Computed values

- amorphous InGaZnO4 cooled from the melt at 270 K/ps, Ga atom (bonded to 5 O; 3.64 Å from the defect) at an O vacancy (charge 0; the missing O was bonded to 1 In and 2 Zn; nearest metals Zn at 1.4 Å, In at 1.7 Å, Zn at 1.8 Å, In at 3.2 Å and Zn at 3.5 Å): HSE06 on r2SCAN geometries (remark: such values missed their lab check; a learned potential made the glass; the structure isn't a minimum in HSE06) quadrupole coupling C_Q of ⁷¹Ga 27.4 MHz